Simulation summary

Task: estimate the HSE06 + transition-state theory with r2SCAN prefactors result for H interstitial in amorphous Ga-Zn-O (Ga:Zn = 2:1) (averaged over sites) (remark: a learned potential made the glass; not checked against measurements).
Answer: log10 of the hop rate (s⁻¹) for the lowest-barrier jump of metal-bound H to form a hydroxyl, charge state -1, 250 °C -1.2

Q: What does r2SCAN give for Sc diffusion along the coincidence interface of Rh(111) with O-terminated α-quartz SiO2(0001) (matched at 13:4 surface cells, rotated by 13.9°, SiO2 strained by -1.5% and -1.5%) (remark: this method missed its lab check; an idealized interface; metastable, as the host can rebuild around the defect)?
A: The ΔE$_{sub}$ of Sc relative to the most stable Sc state there is 0.09 eV, the energy of substitutional Sc paired with an Rh-site vacancy, relative to the lowest-energy Sc state there is 0.50 eV and the Sc interstitial(cy) energy relative to the Sc ground-state configuration there is 0.00 eV.

Q: What does rev-vdW-DF2 give for the band of the Mo-O stretch of O bonded to Al and Mo (one mode per cell) at the reacting site after the step O-MoF5* + H2O → O-MoF4(OH)* + HF (earlier: MoF6 binds at O-H and loses F as HF) on hydroxylated (0001) surface of α-Al$_{2}$O$_{3}$ at a bridging OH coverage of 15.3 nm⁻² (1.4 nm² per periodic cell) (remark: the product may have lower forms)?
A: The ⟨d⟩ of the stretching bonds is 1.763 Å.

Task: estimate the r2SCAN-D4/SMD//B3LYP-D4 result for the aqueous cleavage of the Zn-O bond of Zn(OH)(H2O)2-OIn(OH)2(H2O) (a cluster model of an oxide of In, Ga, Zn or Sn, such as IGZO or ITO) by HF2⁻ (3 further explicit waters, etchant at 1 mol/L, a path on which the metal first binds the new group) (remark: this method missed its lab check; includes the metal's uptake of water; the metal may hold too few waters; forms with a further bridge, which can be much lower, were left out).
Answer: activation free energy from the separated reactants to the first transition state (Zn–F bond formation) at 25 °C -23.3 kJ mol⁻¹, intermediate free energy referenced to the free reactants (bond not yet broken, entering group other than water bonded to the metal, 25 °C) -52.1 kJ mol⁻¹, ΔG(isolated reactants → transition state 2) for cleavage of the Zn–O bond at 25 °C -25.1 kJ mol⁻¹ and ΔG(separated reactants → product complex) at 25 °C -40.1 kJ mol⁻¹